DFT results

Mn2Fe2PS3 in Amm2 | r2SCAN | total magnetic moment per atom: 0.00 μ_B/atom
CuO4Pd3 in Pnnm, #58 | r2SCAN+U | ρ: 7.69 g/cm3
RhVO4 in Pnc2 | r2SCAN+U | volume per atom: 10.0 Å^3/atom
CdSb3Zn2 in Pbca, #61 | r2SCAN | ρ: 6.48 g/cm3 | decomposition energy (negative if stable): 14 meV atom⁻¹ | atomisation energy per atom: 2.01 eV atom⁻¹
Sb2Se2Te in Pnma, #62, carriers: electrons | HSE06 with spin-orbit coupling where it matters, at 300 K | n-type DOS effective mass m_d* at the HSE06 level: 0.71 m₀
AlTaZn2 in P4/mmm, #123, spin-orbit: if heavy | the Boltzmann equation for a metal (r2SCAN, scaled by Ziman's formula, with PBEsol's spin-orbit correction) | Ziman resistivity ρ_e-ph at T = 77 K (r²SCAN plus SOC correction, if any): 0.95 μΩ cm
Al3N4Y in P63mc, #186 | DD-r2SCANH with spin-orbit coupling | calculated energy band gap: 4.76 eV
SrNiO3 in C2/c, (11-1) surface, no spin | r2SCAN+U+rVV10 | surface energy γ: 1.32 J m-2
(0 1 0) N2OSrW surface in Pna21, #33 | r2SCAN | E_vac − E_VBM: 4.78 eV
CsCN3 in P-1 | HSE06 | calculated energy band gap: 4.63 eV
Cs4O4Sn in P-43n, #218 | r2SCAN | heat of formation: -1.59 eV atom⁻¹
B2BaIr2 in Fddd, #70, gap: HSE06, wavelength: 248, period: 100, width: 30, height: 150 | an index that was given by hand (remark: with an index that was given by hand) | WGP extinction ratio at 248 nm: 31.2 dB | optical transmission through the wire-grid polarizer (WGP) at 248 nm: 45 % | n (film, λ = 248 nm): 2.30 | extinction coefficient k of the film at 248 nm: 1.55
CdRbS3Tl in Cc, #9 | r2SCAN+rVV10 | bulk modulus B: 31 GPa
cubic BAs in F-43m | an optimally tuned hybrid (PBE-based, with a spin-orbit correction) | calculated difference between the minimum direct gap and the fundamental gap with the optimally tuned hybrid functional: 2.11 eV
CuAlSi2P4 in I-42m | HSE06+D3 | electronic dielectric constant: 9.33 | min ω_opt(Γ): 127 cm^-1 | highest Γ-point phonon frequency including LO–TO splitting: 563 cm^-1
Na6NiSi2 in P-3m1, #164 | r2SCAN | ρ: 1.57 g/cm3 | decomposition energy (negative if stable): 13 meV atom⁻¹ | atomisation energy per atom: 2.38 eV atom⁻¹ | Fermi-level density of states: 0.39 per eV per atom